At the r²SCAN+rVV10 level, the (11-20) surface of Cd3S2Te [#156] (film 4.3 angstroms in thickness) shows a γ_surf of 0.4 J/m2.
At the MACE-MPA-0 (machine-learned potential) level, the (010) surface of Zr2PtGe [#11] (film 7.8 angstroms in thickness) shows a γ_surf of 1.6 J/m2.
According to r²SCAN, the (101) surface of CaMnSb2 [#129] (film 4.0 angstroms in thickness) (remark: not the ground state; doubtful: it includes the strain energy of another functional's geometry) has a γ_surf of 0.6 J/m2.
According to r²SCAN+SOC, the (100) surface of LaPt2Zn4 [P42/mnm] (11.3 Å film) (remark: doubtful: it includes the strain energy of another functional's geometry) has a γ_surf of 1.5 J/m2.